Simulation summary

r²SCAN+rVV10 predicts that Cu₂KMo₂N₄Na (P-42m) (remark: doubtful: it includes the strain energy of another functional's geometry) has an energy of mixing from KCuMoN2 and NaCuMoN2 in the P-4m2 structure of 17.18 meV/atom.